Simulation summary

1. PbMn2I6 (space group C2/m), sheet, 2 layers: rVV10 net magnetization 1.1 μB/atom
2. LaCoRhPt3 (space group Imma): LDA (remark: not the ground state) net magnetization 0.2 μB/atom
3. Ba₃Cu₂O₅, (010)-oriented film, ca. 8 Å thick, in the ordered crystal's own setting, outermost Ba sites occupied by Pb: HSE06 net magnetization 0.1 μB/atom
4. Co3PtPd2, (100) film, about 11 Å thick (on the ordered crystal's own axes), with Ir for the outermost Pd: r²SCAN net magnetization 1.3 μB/atom
5. monoclinic CrF₆InSc (space group C2), (100) surface plane, 5.8 Å thick film: PBEsol net magnetization 0.4 μB/atom
6. stannite Cu₂FeS₄Sn: LDA (remark: not the ground state) net magnetization 0.4 μB/atom
7. orthorhombic Al₂Ni₃Pt₃ (space group Fmmm): WC net magnetization 0.1 μB/atom
8. tetragonal CoCrMn₂ (space group P4/mmm): optPBE-vdW (remark: doubtful) net magnetization 1.2 μB/atom
9. tetragonal Co₂NiW (space group I4̄m2), (100) surface plane, 5.3 Å thick film: r²SCAN (remark: doubtful) net magnetization 0.7 μB/atom
10. Nb3WCo2 (space group P4/mmm): PBEsol net magnetization 0.2 μB/atom
11. rhombohedral AlCrF₆ (space group R3̄), (112̄0) surface plane, 9.9 Å thick film: r2SCAN+rVV10 net magnetization 0.4 μB/atom
12. tetragonal Cr₂MoN₄Nb₂W₃ (space group I4mm): PBEsol net magnetization 0.3 μB/atom